First-principles data

formula, system, theory, remark, harmonic Gibbs free energy of adsorption at 10 Pa and 200 °C [eV], harmonic Gibbs free energy of adsorption at 10 Pa and 300 °C [eV], harmonic Gibbs free energy of adsorption at 10 Pa and 400 °C [eV]
adsorbed CH₃Br on Si-terminated tetragonal MoSi₂(112), -, optB88-vdW//rev-vdW-DF2, the same calculation in rev-vdW-DF2 missed its lab check on binding energies, 0.59, 0.79, 0.99
Al(C2H5)I2 adsorbed on Al-terminated Al3Ti(110), -, r2SCAN+rVV10//rev-vdW-DF2, the same calculation in rev-vdW-DF2 missed its lab check on binding energies, -0.74, -0.45, -0.18
F adatom on Mo(321), -, rev-vdW-DF2, this method missed its lab check on binding energies, -4.79, -4.58, -4.37
Co(tmeda)Cl2 adsorbed on Co(0001), tmeda: tetramethylethylenediamine, r2SCAN+rVV10//rev-vdW-DF2, "the same calculation in rev-vdW-DF2 missed its lab check on binding energies; a bond is so stretched that an adsorbate may be little more than its pieces; some starts fell apart, so it may be short-lived", -1.78, -1.48, -1.17
CH3C(CH2)NH2 adsorbed on Al-terminated θ-CuAl2(001), -, optB88-vdW//rev-vdW-DF2, the same calculation in rev-vdW-DF2 missed its lab check on binding energies, -0.44, -0.15, 0.15
AlCp adsorbed on Al/Co-terminated CoAl(110), -, optB88-vdW//rev-vdW-DF2, the same calculation in rev-vdW-DF2 missed its lab check on binding energies, -1.70, -1.46, -1.22
SiH₂F₂* on Co/Si-terminated CoSi(100), -, r2SCAN+rVV10//rev-vdW-DF2, "the same calculation in rev-vdW-DF2 missed its lab check on binding energies; some starts fell apart, so it may be short-lived; the slab's lower magnetic state isn't used", -0.25, -0.01, 0.23
"SiCl₂I₂(ads) on TiSi₂(021) (C49 structure, Si termination, a < c < b)", -, optB88-vdW//rev-vdW-DF2, the same calculation in rev-vdW-DF2 missed its lab check on binding energies, 0.61, 0.86, 1.11
CH₃C(O)NCH₂/Rh(111) adsorption system, -, optB88-vdW//rev-vdW-DF2, the same calculation in rev-vdW-DF2 missed its lab check on binding energies, -0.94, -0.64, -0.34
O₂/Ni(111) adsorption system, -, r2SCAN+rVV10//rev-vdW-DF2, the same calculation in rev-vdW-DF2 missed its lab check on binding energies, -0.62, -0.38, -0.13
N₂(ads) on RuAl(100) with Al termination, -, rev-vdW-DF2, this method missed its lab check on binding energies, 0.53, 0.79, 1.04
SiO adsorbed on Ru(0001), -, optB88-vdW//rev-vdW-DF2, the same calculation in rev-vdW-DF2 missed its lab check on binding energies, -1.46, -1.21, -0.97
Al(CH₃CH(CH₂)CH₃)2Cl* on IrAl(110) with mixed Al/Ir termination, -, r2SCAN+rVV10//rev-vdW-DF2, the same calculation in rev-vdW-DF2 missed its lab check on binding energies; an adsorbate has partly split, -1.22, -0.91, -0.61
CH4 adsorbed on W(110), -, rev-vdW-DF2, this method missed its lab check on binding energies, 0.66, 0.80, 0.95
AlCpCl2 adsorbed on Al/Sc-terminated Al3Sc(111), -, rev-vdW-DF2, "this method missed its lab check on binding energies; some starts fell apart, so it may be short-lived", -0.66, -0.40, -0.14
AlCpCl2 adsorbed on Al-terminated γ-TiAl(110), -, rev-vdW-DF2, this method missed its lab check on binding energies, -0.68, -0.41, -0.14